Simulation summary

Compound	Space group	System	Functional	Remark	Result	lab value
MoRu$_2$Al	No. 225	-	PET-OMat-S (machine-learned potential)	-	lowest optical phonon frequency at Γ (imaginary shown as negative) 172.3 1/cm	-
Li$_8$ZrO$_6$	No. 148	applied [11$\bar{2}$0]–[1$\bar{1}$00] shear of +1.8%	rigid-ion Morse (force field)	-	energy relative to the unstrained structure 0.396 meV per atom; shearing stress 0.770 GPa	-
Ga3PAs2	P63mc	-	r2SCAN	doubtful: it includes the strain energy of another functional's geometry	relative energy vs. the P3m1 ordering with 33% heteroatomic pairs -0.020 meV per atom	-
RuSi	No. 216	-	r2SCAN	doubtful: the cell is unstable against strain in DFT	modulus of rigidity (Hill average) 4.80 GPa; aggregate Young's modulus Y (VRH) 14.23 GPa	-
cooperite (PtS)	-	-	PBE	-	calculated band gap 0.17 eV	optical gap 0.8 eV (300 K, direct)
NbSTe	No. 216	-	PBEsol	-	average DOS within approximately ±0.4 eV of the Fermi level 0.669 states/eV per atom	-
δ3-MoN	-	-1% uniaxial strain parallel to [0001]	PBEsol	doubtful: the average over energy may be far from the value at the Fermi level itself, and can even change the other way	average DOS within approximately ±0.4 eV of the Fermi level 0.391 states/eV per atom	-
Bi$_2$InSbTe$_6$	-	free-standing 2D crystal	MS2	-	conduction-band effective mass 0.32 mₑ	-